Crystal, Space group, Case, Theory, Directionally averaged hole effective mass (harmonic mean) [mₑ], E_strain [meV/atom], Average of the two in-plane principal stresses (tension taken as positive) [GPa]
Ti2La3N3O4, No. 119, (001) in-plane biaxial strain of -1.5%, GGA-PBEsol, 0.592, 6.163, -4.958